We ran DFT (PBEsol) on HgBa2CoO4 in P4/mmm and found that its density of states within about 0.2 eV of the Fermi level is 0.358 states/eV per atom, its spin polarisation near the Fermi level is -51.40 % and its largest spin moment on one atom is 1.599 μB.